Crystal  Case  Functional  Remark  Energy of the passivation reaction with respect to free H2 molecules, for a Fermi level at the center of the Si bandgap (negative values exothermic) [eV]
near-interfacial N-DB (backed by 2 Si, H added) in the Si3N4/Si(001) stack  d_int = 4.1 Å (in a-Si3N4, from interface #2)  HISS  one site in one model; a lower structure may be missing; not checked against measurements  -1.64